Calculated properties

Crystal; System; Method; Remark; Quadrupole coupling C_Q of ¹¹⁵In [MHz]; Field-gradient asymmetry η
amorphous InGaZnO4; "In atom (with a share of the trapped electrons; neighbours O at 2.15, 2.21, 2.30 and 2.33 Å; nearest metal Zn at 2.58 Å; 1.74 Å from the defect) at an O vacancy (charge 0; the missing O was bonded to 2 In and 2 Zn; nearest metals In at 1.7 Å, Zn at 1.8 Å, In at 2.4 Å, Ga at 3.0 Å and Zn at 3.5 Å)"; LAK on r2SCAN geometries; "such values missed their lab check, which had only other elements; a learned potential made the glass; includes a lasting rearrangement of the glass"; 197; 0.71